transition-state theory on ωB97M-V//r2SCAN+rVV10 run on methylated amorphous SiO2 with 2.8 Si-CH3/nm² and 1.4 OH/nm² (model of SiOCH), reaction OH* + Hthd → thd* + H2O (Hthd = 2,2,6,6-tetramethyl-3,5-heptanedione (enol)), cell footprint 1.45 nm², gas pressure set to 10 Pa (remark: r2SCAN+rVV10 missed its lab check on sticking probabilities; a higher saddle may lie on the way; one patch of a glass that a learned potential made; the slab may have a lower form) finished: log10 of net reaction events per site per second at 150 °C, disregarding competing reactions = -12.1, log10 of net reaction events per site per second at 250 °C, disregarding competing reactions = -10.4, log10 of net reaction events per site per second at 350 °C, disregarding competing reactions = -9.2, log10 of net reaction events per site per second at 450 °C, disregarding competing reactions = -8.3
r2SCAN+rVV10//rev-vdW-DF2 run on RhSi(011) surface reaction SiCl3OC(CH3)(CHC(CH3)(O)) → SiCl2OC(CH3)(CHC(CH3)(O)) + Cl (all species adsorbed, Si termination, MnP prototype, axes b < a < c) (remark: the same calculation in rev-vdW-DF2 missed its lab check) finished: saddle-point energy with respect to the gaseous reactant = -1.46 eV
ωB97M-V/SMD//B3LYP-D4 with no outer waters run on aqueous [Zr(H3SiO4)(OH)(H2O)6]²⁺ ion, dodecahedral, singlet, ligand bound by 1 O, protonated at O ×3; ligand, in any protonation state: silicate finished: HOMO eigenvalue = -11.175 eV, orbital energy of the possibly diffuse LUMO = 0.296 eV, ΔE_solv (continuum model) = -1002.2 kJ mol⁻¹, molecular dipole moment referenced to the center of mass = 23.31 D
PBEsol at r2SCAN's lattice run on monoclinic hafnium oxide, N_{i}-Zr_{Hf}, charge -1, at a 3-fold site of O, C1 symmetry, local vibrational mode: the only one, mainly a stretch of O-N (remark: its lab check passed, but had no case like this) finished: ν_harm = 878 1/cm
scalar-relativistic r2SCAN run on an isolated pair of neutral H and Si atoms, lowest electronic state found, relative to the separate atoms (remark: not checked against measurements) finished: interaction potential at an internuclear distance of 0.05 Å = 2938.9 eV, interaction potential at an internuclear distance of 0.07 Å = 1894.2 eV, interaction potential at an internuclear distance of 0.1 Å = 1144.9 eV, interaction potential at an internuclear distance of 0.125 Å = 811.5 eV, interaction potential at an internuclear distance of 0.15 Å = 599.9 eV, interaction potential at an internuclear distance of 0.2 Å = 358.0 eV
HISS run on V_O in amorphous In-Ga-Zn-O (In:Ga:Zn = 5:1:3 at. ratio), site mean (remark: a learned potential made the glass; leaves out levels buried in the valence band, so may be too shallow; some of its traps are shallow in r2SCAN, and may ionise in a larger cell) finished: occupied defect-state KS energy minus CBM energy, charge 0 = -1.45 eV
HISS run on dangling bond on an N atom bonded to two Si, near Si3N4/polar-GaN interfaces, 2.4 Å into the amorphous Si3N4 from interface 2, the N face, (000-1), of GaN against Si3N4, total charge +1, reaction: N-H + H on an anion → bare N + H2 (remark: one path at one site in one model; not checked against measurements) finished: forward energy barrier = 3.42 eV
LC-ωPBE-D3(BJ)/SMD//B3LYP-D4 run on aqueous cleavage of the In-O bond of In(OH)2(H2O)-OGa(OH)2(H2O) (a cluster model of an oxide of In, Ga, Zn or Sn, such as IGZO or ITO) by oxalic acid, pathway with the entering group first bound to the metal, at 1 M etchant with 3 more explicit waters (remark: this method missed its lab check; the metal has fewer neighbors than in many solids, so may react far more easily than its film; the metal may hold too few waters; ωB97M-V's barriers on metals are below measured ones; forms with a further bridge, which can be much lower, were left out) finished: ΔG‡ at 25 °C (maximum rise in G from the reactants or any prior minimum) = 70.4 kJ mol⁻¹, per-bond log10 TST rate (rate in s⁻¹) for 1 M etchant at T = 25 °C = 0.5
harmonic transition-state theory on optB88-vdW//rev-vdW-DF2 run on reaction Ru(C2H5)Cp(CO)2* → Ru(C2H5)Cp(CO)* + CO* on Ru(10-11) (remark: the same calculation in rev-vdW-DF2 missed its lab check on barriers; the saddle is mainly another motion than the bond's breaking) finished: log10 k_fwd (s⁻¹) at 200 °C = 11.4, log10 k_fwd (s⁻¹) at 300 °C = 11.7, log10 k_fwd (s⁻¹) at 400 °C = 11.9, log10 of the probability of reaction per surface impingement from the gas at 300 °C = 0.0
B3LYP-D4/C-PCM with no outer waters run on aqueous [Cd(C3H2O4)(H2O)6], distorted capped trigonal prismatic, singlet, ligand bound by 1 carboxyl O; ligand, in any protonation state: malonate finished: Cd–O_carboxyl bond distance = 2.277 angstrom, shortest cadmium–water bond length = 2.345 angstrom, length of the longest cadmium–water bond = 2.605 angstrom
r2SCAN run on Zr-doped Pca21 HfO2, 50% of cation sites, with (100)-layered dopants occupying adjacent cation planes in sequence, uniform P → −P switching, O through the cation planes via Pbcm, unstressed Hf16Zr16O64 cell (remark: not checked against measurements) finished: transition-state energy for polarization switching, relative to the initial polar state = 161.7 meV per formula unit, reaction energy of polarization switching, E_final − E_initial, without dopant rearrangement = 0.0 meV per formula unit, spontaneous polarisation along c, taken as half the switched charge = 68.3 μC/cm²
B3LYP-D4/C-PCM with 12 explicit outer waters run on [Ni(C2H3O2)(H2O)5]+ in aqueous media, octahedral, triplet, ligand bound by 1 carboxyl O; ligand, in any protonation state: acetate finished: average Ni–O(carboxyl) bond length = 2.090 angstrom, d_avg(Ni–OH₂) = 2.098 angstrom, no. of H-bonds donated to outer H₂O = 9, total number of HBs accepted from the outer solvating waters = 6
r2SCAN run on indium gallium zinc oxide [R3m], Fe_{Ga} center finished: nearest-neighbour Fe–O distance, charge state +1 = 1.85 angstrom, displacement of Fe from the lattice site in charge state +1 = 0.02 angstrom, nearest-neighbour Fe–O distance, charge state 0 = 1.92 angstrom, displacement of Fe from the lattice site in charge state 0 = 0.01 angstrom
HSE06 on r2SCAN geometries run on amorphous In-Ga-Zn oxide (In:Ga:Zn = 3:1:2), O atom (bonded to 2 In and 2 Zn at 1.95 to 2.30 Å), defect-free, quenched sample 3 (remark: such values missed their lab check; a learned potential made the glass; the sign means little, as η is near 1) finished: ¹⁷O C_Q = 2.66 MHz
PBEsol ΔSCF on r2SCAN+rVV10 geometries run on fluorinated bixbyite Y2O3(111), with 3.1 bridging F per nm², surface F atom (bonded to 3 Y; level with the surface's top heavy atom) (remark: its lab check passed, but had no case like this) finished: F 1s core ionization energy (vacuum-level reference, calibrated using one measured peak) = 689.06 eV
r2SCAN+rVV10 run on amorphous Si3N4 surface with 4.3 NH2 nm⁻² and 4.3 NH nm⁻², reaction N-H* + AlEt3 → N-AlEt2* + C2H6 (AlEt3 = triethylaluminium), in-plane cell area 1.16 nm² (remark: not checked against measurements; its edge-sharing tetrahedra may be unusually reactive; one patch of a glass that a learned potential made; the slab has a lower form) finished: adsorbed-product state energy with respect to the isolated reactants = -1.91 eV, ΔE_rxn (separated reactants → separated products) = -1.66 eV, reaction energy from the separated reactants to the separated products, with the surface annealed = -2.40 eV, ΔE_des (gaseous product) = 0.25 eV
r2SCAN + T-matrix and Boltzmann transport run on corundum (alumina), W_{Al} center, +3 charge state, 1 × 10²⁰ defects per cm³, excluding phonon scattering by free carriers (remark: this method missed its lab check on dopants that give free carriers; the defect's scattering is probably a little low) finished: mean phonon-defect scattering rate τ⁻¹ at a frequency of 2 THz = 7.4 ns⁻¹, mean phonon-defect scattering rate τ⁻¹ at a frequency of 3 THz = 220 ns⁻¹, mean phonon-defect scattering rate τ⁻¹ at a frequency of 4 THz = 430 ns⁻¹, mean phonon-defect scattering rate τ⁻¹ at a frequency of 6 THz = 170 ns⁻¹, mean phonon-defect scattering rate τ⁻¹ at a frequency of 8 THz = 210 ns⁻¹, mean phonon-defect scattering rate τ⁻¹ at a frequency of 12 THz = 200 ns⁻¹
PBEsol run on ZrO2 (Pca2₁) doped with Ce at 6.25% of the cation sublattice, (001) film, 0% biaxial strain, Zr30Ce2O64 SQS cell, single domain, axis 1 = long axis, axis 3 ∥ P (fluorite reference) (remark: not checked against measurements) finished: out-of-plane d33,f of a substrate-clamped film = -4.64 pm/V
r2SCAN run on tungsten disilicide [I4/mmm], C11b phase, under uniaxial compressive stress along [001] finished: compressive load per unit instantaneous area at 0.8% axial shortening = 4.56 GPa, compressive load per unit instantaneous area at 2% axial shortening = 12.0 GPa, compressive load per unit instantaneous area at 4% axial shortening = 26.1 GPa, compressive load per unit instantaneous area at 6% axial shortening = 42.5 GPa, compressive load per unit instantaneous area at 8% axial shortening = 61.4 GPa, compressive load per unit instantaneous area at 10% axial shortening = 83.1 GPa
ωB97X-D3(BJ) run on gaseous Ga(OAc), name: (acetato)gallium finished: Hirshfeld atomic charge of Ga = 0.33 e, Hirshfeld charge on the acetato ligand = -0.33 e
RPBE on rescaled r2SCAN geometries run on tungsten carbide [P-6m2], unsupported 1.17-nm-thick nanosheet with (11-20) faces, made, 8-monolayer film, J ∥ [1-100], 300 K (remark: not checked against measurements; functionals differ widely on its moments) finished: ballistic conductance per unit width at E − EF = -0.2 eV = 4.75 G₀/nm, ballistic conductance per unit width at E − EF = -0.1 eV = 4.40 G₀/nm, ballistic conductance per unit width at E − EF = +0.1 eV = 5.22 G₀/nm, ballistic conductance per unit width at E − EF = +0.2 eV = 5.73 G₀/nm
transition-state theory on r2SCAN+rVV10 run on amorphous AlN, one Ne atom, at one cell's bottleneck, in a ring of 5 Al and 5 N atoms, centred 1.32 Å from the nearest atom of the undisturbed glass, closest contact Ne to N 2.22 Å (remark: not checked against measurements; a learned potential made the glass; bonds of the glass change; uncertain by an order of magnitude or more; a real film may be far more permeable) finished: decimal logarithm of the permeability P (mol m⁻¹ s⁻¹ Pa⁻¹) of that simulation cell in the dilute-gas limit at 25 °C = -77.1, decimal logarithm of the permeability P (mol m⁻¹ s⁻¹ Pa⁻¹) of that simulation cell in the dilute-gas limit at 200 °C = -53.8, decimal logarithm of the permeability P (mol m⁻¹ s⁻¹ Pa⁻¹) of that simulation cell in the dilute-gas limit at 400 °C = -42.0
r2SCAN+rVV10 run on clean Mo(110), etch step Cl2(g) → 2 Cl (each on 3 Mo) (Cl2 breaking its Cl-Cl bond), 1.12 nm² slab cell (remark: not checked against measurements; no saddle was found) finished: reaction barrier with respect to the path's starting point = 0.00 eV
rev-vdW-DF2 run on CH2C(a) → CHC(a) + H(a) on the Al-terminated (001) face of θ-CuAl2 (remark: not checked against measurements; the surface itself rearranges) finished: energy of reaction with all species adsorbed separately = 0.86 eV